crystal & symmetry & theory & formation enthalpy [eV per atom] \\
\hline
Li₂SrBr₄ & C2/m, #12 & r2SCAN meta-GGA & -2.00 \\
Pd₂₀Te₇ & R3̄, #148 & r2SCAN meta-GGA & -0.28 \\